r2SCAN run on Cs1 Ga1 O2 (Cmce) finished: hole mass (along c) = 3.6 m_e, hole mass (along b) = 5.5 m_e, hole mass (along a) = 5.8 m_e
r2SCAN run on Sc4Pt2Ag3 (P-3m1) finished: states at the Fermi level per eV per atom of its element (Sc 3d) = 0.85, states at the Fermi level per eV per atom of its element (Pt 5d) = 0.13, states at the Fermi level per eV per atom of its element (Ag 4d) = 0.046
r²SCAN+rVV10 run on S1 Sn1 (P4/nmm) finished: hole mass (in the ab plane) = 1.2 m_e, hole mass (along c) = 0.31 m_e [lab value: S1 Sn1 (orthorhombic, Pnma): hole mass 0.2 m_e (single crystal, in the basal plane, infrared free-carrier reflection), hole mass 0.95 m_e (density-of-states)]
r2SCAN run on Pd3 Y2 (Cmce) finished: wavelength (dip in reflectance) = 610 nm, reflectance (dip in reflectance) = 46 %